Simulation summary

MgCr₂Se₄ (#227) by r2SCAN -> bulk modulus 72 GPa
ScFeC₂ (#129) by r2SCAN -> bulk modulus 176 GPa